GGA-PBE run on PbSi9 (space group I-4) finished: average electron effective mass = 0.27 mₑ
DFT-LDA run on In₃AlP₂As₂ (space group Cm), (100) plane strained biaxially by +1.5% finished: average electron effective mass = 0.04 mₑ
r2SCAN+D3(BJ) run on B4N3P (space group P-6m2) (remark: doubtful: the gap is so narrow that the bands may be inverted) finished: average electron effective mass = 0.05 mₑ
GGA-PBE run on Sr3SiSe (space group P3m1), at 4 GPa finished: average electron effective mass = 0.28 mₑ
PBEsol+U run on rutile TiO₂ (space group P4₂/mnm) (remark: doubtful) finished: average electron effective mass = 0.90 mₑ [measured: TiO2 (anatase, I41/amd): electron mass 1 m_e (approximate)]
GGA-PBE run on hafnium titanium sulfide HfTiS₄ (space group Cmmm), +4.5% (001) biaxial strain, out-of-plane dimension fixed (remark: doubtful: the gap is so narrow that the bands may be inverted) finished: average electron effective mass = 0.24 mₑ
PBE+D3(BJ) run on BiAlO3 (space group R3m), +3% biaxial strain in the (0001) plane, other dimensions held finished: average electron effective mass = 0.34 mₑ
GGA-PBEsol run on 15R-SiC, +2.4% (0001) biaxial strain, out-of-plane dimension fixed finished: average electron effective mass = 0.34 mₑ [measured: unstrained SiC (15R, R3m): electron mass 1 m_e]
GGA-PBEsol run on Ga₃Al₃P₅As (space group P3m1), (0001) plane strained biaxially by -0.5% finished: average electron effective mass = 0.31 mₑ
GGA-PBEsol run on 2H-GaP finished: average electron effective mass = 0.18 mₑ [measured: GaP (F-43m): electron mass 0.25 m_e (n-type, cyclotron mass, B along [100], pulsed-field cyclotron resonance)]
rSCAN run on BaSrTi2O6 (space group R3m) finished: average electron effective mass = 0.79 mₑ
GGA-PBEsol run on InI (space group Cmcm) finished: average electron effective mass = 0.18 mₑ
PBE+D3(BJ) run on thallium copper oxide Tl₃Cu₅O₄ (space group Cm) (remark: doubtful) finished: average electron effective mass = 0.36 mₑ
GGA-PBE run on hafnium tungsten oxide HfWO₅ (space group Cc) (remark: doubtful) finished: average electron effective mass = 1.52 mₑ
r²SCAN run on RbMgBi intermetallic (space group P4/nmm) finished: average electron effective mass = 0.10 mₑ
GGA-PBEsol run on calcium indium telluride CaIn₂Te₄ (space group I4̄) finished: average electron effective mass = 0.27 mₑ